DFT results

## V_O with added N near the a-SiO2/a-InGaZnO4 interface (model 2), z = 0.5 Å into amorphous InGaZnO4, with z = 0 at interface 1
HSE06 results
remark: one site in one model; includes a wider rearrangement of the stack; a lower structure may be missing; an unsure charge correction; not checked against measurements
binding energy (positive if bound) relative to a free N atom (Fermi level at mid-gap of amorphous InGaZnO4): 3.51 eV

## O-deficient site (V_O) with added N close to the a-Hf0.5Zr0.5O2/a-SiO2 interface, z = 1.2 Å into amorphous Hf0.5Zr0.5O2, with z = 0 at interface 1
r2SCAN results
remark: one site in one model; a nearby site is lower; a lower state of another sort isn't counted; a lower structure may be missing; the passivant doesn't stay bonded at the defect; includes a wider rearrangement of the stack; an unsure charge correction; not checked against measurements
binding energy (positive if bound) relative to a free N atom (Fermi level at the VBM of amorphous Hf0.5Zr0.5O2): 7.08 eV

## O-deficient site (V_O) with added N close to the a-La2O3/a-SiO2 interface, z = 1.8 Å into amorphous La2O3, with z = 0 at interface 1
r2SCAN results
remark: one site in one model; the defect moves or rebonds away from this site; a lower structure may be missing; includes a wider rearrangement of the stack; not checked against measurements
binding energy (positive if bound) relative to a free N atom (charge +2 before and after): 2.43 eV

## an O vacancy with added N near the interface of monoclinic HfO2(001) on amorphous SiO2, 0.6 Å into the amorphous SiO2 from interface 1
r2SCAN results
remark: one site in one model; the defect moves or rebonds away from this site; includes a wider rearrangement of the stack; not checked against measurements
binding energy (positive if bound) relative to a free N atom (charge +1 before and after): 4.62 eV

## O-deficient site (V_O) with added N close to the a-HfO2/a-In3GaZn2O8 interface, z = 0.1 Å into amorphous HfO2, with z = 0 at interface 1
HSE06 results
remark: one site in one model; a lower state of another sort isn't counted; a lower structure may be missing; includes a wider rearrangement of the stack; not checked against measurements
binding energy (positive if bound) relative to a free N atom (Fermi level at the VBM of amorphous In3GaZn2O8): 6.50 eV
binding energy (positive if bound) relative to a free N atom (Fermi level at mid-gap of amorphous In3GaZn2O8): 3.11 eV